Computed values

Q: What does r2SCAN+rVV10 give for Sr2Au3Sn in Pmm2?
A: The ρ_calc is 9.54 g/cm^3, the energy relative to competing phases is 42 meV per atom, the cohesive energy E_c is 3.88 eV atom⁻¹ and the DOS(E_F) is 0.34 per eV per atom.

Task: estimate the r2SCAN meta-GGA result for calcite-type gallium borate in R-3c.
Answer: ρ_calc 4.98 g/cm^3 and cohesive energy E_c 5.85 eV atom⁻¹